Simulation summary

transition-state theory on optB88-vdW//r2SCAN+rVV10 predicts that MoO2Cl2 adsorbed on a full inhibitor layer of tris(dimethylamino)(methyl)silane (bound by SiMe(NMe2)3 + H* → SiC5H15N2* + C2H7N; 1.4 per nm²) on amorphous SiO$_{2}$ with 4.1 OH/nm² (lateral cell area 1.45 nm², under 10 Pa of gas) (remark: not checked against measurements; one patch of a glass that a learned potential made; the slab has a lower form; with estimated vibrations) has a common logarithm of the fraction of sites occupied by the intact molecule at equilibrium at 400 °C, disregarding reactions of -8.9. transition-state theory on HSE06-D3(BJ)//r2SCAN+rVV10 gives (cyclopentadienyl)tris(dimethylamido)hafnium adsorbed on a full inhibitor layer of aniline (bound by aniline + OH* → C6H6N* + H2O; 4.2 per nm²), less one molecule per cell, on amorphous HfO2 with 6.7 OH per nm² (1.19 nm² cell, gas at 10 Pa) (remark: not checked against measurements; one patch of a glass that a learned potential made; with estimated vibrations) a common logarithm of the fraction of sites occupied by the intact molecule at equilibrium at 250 °C, disregarding reactions of -7.5. transition-state theory on r2SCAN+rVV10 predicts that bis(cyclopentadienyl)ruthenium adsorbed on a full inhibitor layer of 3-hexyne (bound by hexyne → C6H9* + ½ H2; 3.2 per nm²), less one molecule per cell, on clean (0001) facet of Ru (lateral cell area 1.57 nm², under 10 Pa of gas) (remark: not checked against measurements; with estimated vibrations) has a common logarithm of the fraction of sites occupied by the intact molecule at equilibrium at 250 °C, disregarding reactions of -7.5. transition-state theory on r2SCAN+rVV10 predicts that tricarbonyl(trimethylenemethane)ruthenium adsorbed on a full inhibitor layer of ethanol (bound by EtOH → C2H5O* + ½ H2; 4.7 per nm²) on clean (111) facet of Cu (lateral cell area 1.48 nm², under 10 Pa of gas) (remark: not checked against measurements; with estimated vibrations) has a common logarithm of the fraction of sites occupied by the intact molecule at equilibrium at 250 °C, disregarding reactions of -10.7. transition-state theory on r2SCAN+rVV10 predicts that octylphosphonic acid adsorbed on bare TiN(100) (1.78 nm² cell, gas at 10 Pa) (remark: not checked against measurements; crowded by its periodic images; the adsorbed molecule has all but reacted) has a common logarithm of the fraction of sites occupied by the intact molecule at equilibrium at 250 °C, disregarding reactions of 0.0. transition-state theory on rev-vdW-DF2//r2SCAN+rVV10 predicts that Ge2H6 adsorbed on bare Si0.5Ge0.5(100), with buckled dimers (p(2×2)) (1.22 nm² cell, gas at 10 Pa) (remark: not checked against measurements; one random arrangement of the alloy) has a common logarithm of the fraction of sites occupied by the intact molecule at equilibrium at 250 °C, disregarding reactions of -7.0. transition-state theory on rev-vdW-DF2//r2SCAN+rVV10 gives MoCl5 adsorbed on a full inhibitor layer of tris(dimethylamino)(methyl)silane (bound by SiMe(NMe2)3 → SiC5H15N2* + C2H6N*; 1.3 per nm²) on clean (110) facet of W (lateral cell area 1.48 nm², under 10 Pa of gas) (remark: not checked against measurements; the inhibitors move aside, over an unknown barrier; with estimated vibrations) a common logarithm of the fraction of sites occupied by the intact molecule at equilibrium at 400 °C, disregarding reactions of 0.0. transition-state theory on HSE06-D3(BJ)//r2SCAN+rVV10 predicts that pyrrole adsorbed on amorphous Al$_{2}$O$_{3}$ with 7.2 OH/nm² (lateral cell area 1.11 nm², under 10 Pa of gas) (remark: not checked against measurements; includes a surface proton's move; one patch of a glass that a learned potential made; the slab has a lower form) has a common logarithm of the fraction of sites occupied by the intact molecule at equilibrium at 250 °C, disregarding reactions of -2.8. transition-state theory on optB88-vdW//r2SCAN+rVV10 predicts that RuO4 adsorbed on a full inhibitor layer of butanoic acid (bound by nPrCOOH + NH2* → C4H7O2* + NH3; 4.3 per nm²), less one molecule per cell, on amorphous Si$_{3}$N$_{4}$ surface with 4.3 NH$_{2}$ nm⁻² and 4.3 NH nm⁻² (lateral cell area 1.16 nm², under 10 Pa of gas) (remark: not checked against measurements; one patch of a glass that a learned potential made; the slab has a lower form; with estimated vibrations) has a common logarithm of the fraction of sites occupied by the intact molecule at equilibrium at 250 °C, disregarding reactions of -7.0. transition-state theory on optB88-vdW//r2SCAN+rVV10 gives Mo(CO)6 adsorbed on a full inhibitor layer of trimethylamine (bound by NMe3 → C3H8N* + ½ H2; 3.3 per nm²), less one molecule per cell, on bare Mo(110) (1.54 nm² cell, gas at 10 Pa) (remark: not checked against measurements; with estimated vibrations) a common logarithm of the fraction of sites occupied by the intact molecule at equilibrium at 250 °C, disregarding reactions of -7.9.